Computed values

We ran DFT (PBEsol) on the (1 0 0) face of tetragonal SrSnP in P4/nmm (8.6 Å slab) and found that its density of states within about 0.2 eV of the Fermi level is 0.362 states/eV per atom.

We ran DFT (PBEsol) on the (110) surface of AgSe in F-43m (8.3 Å film) and found that its density of states within about 0.2 eV of the Fermi level is 0.895 states/eV per atom.